| compound | case | functional | remark | result |
|---|---|---|---|---|
| reaction Ir(CH$_{2}$CHCH$_{2}$)(CO)$_{3}$* + O* → Ir(CH$_{2}$CHCH)(CO)$_{3}$* + OH* on Ir(111) precovered with 7.4 O per nm² | cell cross-section 1.61 nm^2 | rev-vdW-DF2 | the barrier may be far too high, as the path may not begin at the reactant's lowest pose | breaking C-H bond distance at the TS 1.25 Å; forming H-O bond distance at the TS 1.36 Å; modulus of the imaginary harmonic frequency of the transition structure on a rigid slab 882 cm⁻¹; net QTAIM charge on the adsorbate in the transition state -0.54 e; ΔZPE‡ (forward) -0.16 eV |
| reaction Ru(MeCp)2* → Ru(cyclo[C(CH2)CHCHCHCH])(MeCp)* + H* on Ru(0001) precovered with 7.5 NH per nm² | cell cross-section 1.59 nm^2 | rev-vdW-DF2 | the layer has a lower arrangement that the search missed | breaking C-H bond distance at the TS 1.53 Å; modulus of the imaginary harmonic frequency of the transition structure on a rigid slab 758 cm⁻¹; net QTAIM charge on the adsorbate in the transition state -0.21 e; ΔZPE‡ (forward) -0.21 eV |
| the reaction cyclo[C(CH3)CH2CH2CHCH]* → MeCpH* + H* on Si-terminated HfSi(210) (axes b < c < a) | MeCpH: 1-methylcyclopentadiene | rev-vdW-DF2 | - | breaking C-H bond distance at the TS 1.63 Å; modulus of the imaginary harmonic frequency of the transition structure on a rigid slab 677 cm⁻¹; net QTAIM charge on the adsorbate in the transition state -0.59 e; ΔZPE‡ (forward) -0.16 eV |
| the reaction CH3CH(CH3)OH* → CH3CH(CH2)OH* + H* on Rh(111) precovered with 9.9 F per nm² | 1.01 nm² cell | rev-vdW-DF2 | - | breaking C-H bond distance at the TS 1.73 Å; modulus of the imaginary harmonic frequency of the transition structure on a rigid slab 751 cm⁻¹; net QTAIM charge on the adsorbate in the transition state 0.38 e; ΔZPE‡ (forward) -0.14 eV |